DFT results

* Nb7Si in I4/mmm: MACE-MPA-0 (machine-learned potential) (remark: without LO-TO splitting) highest Γ-point phonon frequency 255 cm^-1
* BeCdHgSe3 in P3m1: DFT (PBEsol) (remark: without LO-TO splitting) highest Γ-point phonon frequency 518 cm^-1